r²SCAN predicts that dissolved Mg in Hf [P63/mmc] (remark: this method missed its lab check on differences between solutes) has a Q_vac (equilibrium, from the most stable site) of 3.50 eV.